Ti₃Mn₂ (P4/mmm), substitutional Cd on the Mn site (site 1 of 2), 1 in every 16 substituted | MACE-MPA-0 (machine-learned potential) | substitution energy E_sub 1.48 eV
FrLuS2, (11-20) film, about 8 Å thick (on the ordered crystal's own axes) | DFT (PBEsol) | E_vac − E_CBM 1.96 eV
Mn₂CuGe (P4/mmm), neutral missing Ge atom, periodic cell with 32 atoms | DFT-LDA (remark: doubtful) | total magnetization of the cell 44.91 μB
SrMnSb₂(101) slab (P4/nmm), 12.2 Å thick film | HSEsol (remark: not the ground state; doubtful: it includes the strain energy of another functional's geometry) | E_surf 0.90 J m-2
BaCu2Sb2Se6 (P-1), Bi substituting for Se (next to 1 Cu and 2 Sb), 1 in 18 | hybrid DFT (HSE06) | theoretical largest eigenvalue gap in the neighborhood of the Fermi level 0.768 eV | theoretical HOMO-LUMO energy gap ΔEHL 0.000 eV
Pb2ScBiO6 (R-3) | MVS | direction-averaged hole mass mh (harmonic mean) 0.956 m0
ScSbS₃ (C2/m) | DFT (r2SCAN) | direction-averaged hole mass mh (harmonic mean) 0.726 m0
MgYSn2 (P4/mmm), Li substituting for Mg, 1 in 8 | HISS | average DOS within approximately ±0.4 eV of the Fermi level 0.403 states/eV per atom